HfZrO4 (Pc), Mn_Hf, polar orthorhombic phase, Hf and Zr in alternate (001) planes, charge 0, spin 3/2, about C1 symmetry, nucleus: Zr with 7 O at 2.03 to 2.31 Å, 3.38 Å from the atom with the most spin; DD-PBE0 on HSE06 geometries (remark: not checked against measurements); quadrupolar coupling constant of ⁹¹Zr -26.5 MHz
monoclinic ZrO2 (P21/c), Cl on O's site next to Sr on Zr's site, charge -2, spin 1/2, on the O site with 3 Zr at a mean 2.09 Å, about C1 symmetry, nucleus: Zr with 6 O at 2.03 to 2.30 Å and 1 Cl at 2.49 Å, with the most spin; PBEsol on HSE06 geometries (remark: not checked against measurements); quadrupolar coupling constant of ⁹¹Zr 38.3 MHz
polar orthorhombic HfO2 (Pca21), Zr_Hf–v_O pair, charge -1, spin 1/2, on the O site with 4 Hf at a mean 2.18 Å, about C1 symmetry, nucleus: Zr with 6 O at 2.10 to 2.42 Å, part of the defect and with the most spin; DD-PBE0 on HSE06 geometries (remark: not checked against measurements; the electron may be partly the host's own; the sign means little, as η is near 1); quadrupolar coupling constant of ⁹¹Zr 17.7 MHz
alpha-Al2O3 (R-3c), Si_Al–Zr_Al pair, charge +1, spin 1/2, about C1 symmetry, nucleus: Zr with 6 O at 1.99 to 2.19 Å, part of the defect and with the most spin; DD-PBE0 on HSE06 geometries (remark: not checked against measurements; this charge is never the stable one); quadrupolar coupling constant of ⁹¹Zr -46.0 MHz
hexagonal La2O3 (P-3m1), Hf on La's site next to Zr on La's site, charge +1, spin 1/2, about Cs symmetry, nucleus: Zr with 5 O at 2.05 to 2.16 Å, part of the defect and with the most spin; DD-PBE0 on HSE06 geometries (remark: this charge is never the stable one; the sign means little, as η is near 1); quadrupolar coupling constant of ⁹¹Zr 47.7 MHz